## magnesium cadmium zinc sulfide Mg<sub>3</sub>Cd<sub>2</sub>ZnS<sub>6</sub> (#156), Zn-site Ga, 1 in 4
LDA results
remark: doubtful: the moment doesn't fit the electron count, so bands are partly filled on this k-mesh
net magnetic moment of the simulation cell (spin only): 0.754 Bohr magnetons
largest on-site spin moment: 0.173 Bohr magnetons

## Ti<sub>2</sub>CoIr<sub>3</sub> intermetallic (#31)
PBEsol results
electronic density of states near the Fermi level (within about 0.4 eV): 0.782 states/eV per atom
energy of mixing ΔE<sub>mix</sub> (reference states: TiIr<sub>2</sub> and TiCo<sub>2</sub>, both in space group Pnma): -1.672 meV per atom